Computed values

We ran r²SCAN on a (100)-oriented cubic AuCs surface (No. 225) and found that its ionisation energy is 4.71 eV. In experiments on AuCs (Pm-3m), the ionisation energy is 4 eV (photoemission threshold).

We ran r²SCAN on orthorhombic Al2Fe3Ga (No. 47) and found that its largest atomic magnetic moment is 2.30 μB, its μ0M is 0.00 T and its modulus of the electron spin polarization P(EF) is 0.00 %.

We ran r²SCAN on rhombohedral B6Na2Se3 (No. 167) and found that its theoretical band gap Eg is 1.82 eV.

We ran r²SCAN on double perovskite La2MgO6Sn and found that its ΔEf is -3.08 eV atom⁻¹.

We ran r2SCAN+rVV10 on tetragonal AsLiMn (No. 129) and found that its theoretical smallest direct band-gap energy Eg,dir is 1.43 eV.

When SrCu2O3 (Cmmm) is calculated with PBEsol+DMFT at 600 K, the relative DMFT spectral weight of the magnetic ions at the poorer gap edge (taken as 0 for no gap or a gap set by a wide band) is 62 %.

When orthorhombic As2GeSr5 (No. 55) is calculated with r²SCAN, the ΔEf is -1.05 eV atom⁻¹.

We ran r²SCAN on Ga2SiO3 (Cmc21) and found that its net magnetic moment μ is 0.00 Bohr magnetons per atom.

When triclinic Cu3O4 (No. 2) is calculated with HSE06, the theoretical band gap Eg is 2.68 eV.

When triclinic Cl3O3PSn (No. 2) is calculated with HSE06, the theoretical band gap Eg is 4.74 eV.

When monoclinic Gd3Nb4O3 (No. 12) is calculated with r²SCAN, the largest atomic magnetic moment is 6.95 μB, the μ0M is 0.00 T, the modulus of the electron spin polarization P(EF) is 0.00 % and the energy gain of the FM state over the most stable alternative spin configuration is -21 meV per magnetic atom.

We ran r²SCAN on MgTi2Au (P4/nmm) and found that its ΔEf is -0.30 eV atom⁻¹.

When YNbF6 (P21/m) is calculated with r2SCAN+rVV10, the ΔEf is -3.78 eV atom⁻¹.

When Ba3B16O8 (C2) is calculated with r²SCAN, the average volume per atom is 10.1 Å³/atom.

When In2IrO5 (C2/c) is calculated with r²SCAN, the density is 8.75 g/cm^3, the E_hull (compound itself excluded from the hull) is 118 meV per atom, the atomisation energy per atom is 4.66 eV atom⁻¹ and the electronic density of states at the Fermi level N(EF) is 0.16 per eV per atom.

We ran r²SCAN on monoclinic BN5Sc4 (No. 4) and found that its theoretical smallest direct band-gap energy Eg,dir is 0.36 eV.